Computed values

reaction Si2H6* → 2 SiH3* on Si-terminated CoSi2(111) precovered with 1.3 iPr-amd per nm², 1.49 nm² cell, iPr-amd: N,N'-diisopropylacetamidinate by RPBE//rev-vdW-DF2 (remark: the reactant is unbound in this method, so this means little) -> activation barrier from the adsorbed reactant 2.17 eV
a-InGaZnO (In:Ga:Zn = 5:1:6), Zn atom (bonded to 4 O; 3.13 Å from the defect) at an O vacancy holding one H (charge +1; as H on metal; the missing O was bonded to 1 In and 2 Zn; nearest metals Zn at 1.9 Å, Zn at 2.0 Å, In at 2.3 Å, Zn at 2.8 Å and Zn at 3.1 Å) by r2SCAN meta-GGA (remark: such values missed their lab check; a learned potential made the glass; includes a lasting rearrangement of the glass) -> quadrupole coupling C_Q of ⁶⁷Zn 28.3 MHz, field-gradient asymmetry η 0.19
the second intermediate in the aqueous cleavage of the Si-C bond of Si(OH)3-CH3 (a cluster model of a low-k organosilicate) by acid hydrolysis with H3O⁺, 6 further explicit waters, etchant at 1 mol/L, dissociative path; at this point: with the bond broken and nothing in its place by B3LYP-D4/C-PCM -> Si-C distance (bond to the leaving group) 3.141 Å
polar Pca2₁ HfO2 containing Mg on 6.25% of cation sites together with compensating O-site vacancies on 3.12% of O sites, (111) film, -2% biaxial strain, one Hf30Mg2O62 SQS by r2SCAN+rVV10 -> mean Born effective charge of Mg 2.27 e, mean Born effective charge of Hf 5.13 e, mean Born effective charge of O -2.56 e